Computed values

| Crystal | Space group | Case | Theory | Remark | Electron affinity [eV] |
|---|---|---|---|---|---|
| AuTlBr₄ | C2/m | isolated sheet, N = 3 layers | SG4 | - | 5.6 |
| NaC | Immm | (010) surface, 16.2 Å film | LDA | - | 2.1 |
| Rb₂K₂CdP₂(11-20) surface | R-3m | film 14.5 angstroms in thickness | r²SCAN+D3(BJ) | - | 2.0 |
| MnSbS₂Cl(010) surface | Pnma | film 5.7 angstroms in thickness | sX-LDA | not the ground state | 4.8 |